Simulation summary

Task: estimate the vdW-DF3-opt1 result for lead incorporated on the silver sublattice in NaAgIn2Te4 in I-4 (1 out of 4) (remark: doubtful: it includes the strain energy of another functional's geometry).
Answer: substitution energy 0.60 eV

Task: estimate the hybrid DFT (HSE06) result for a (100) slab of SrMgGe in Pnma (t_film = 7.8 Å).
Answer: ionization energy 3.49 eV